{"compound": "platinum palladium silicide (PtPdSi)", "space_group": "I4̄m2", "system": "(100) surface, t_film = 8.1 Å", "method": "PBEsol", "density of states N(E) averaged over approximately EF ± 0.2 eV [states/eV per atom]": 0.425}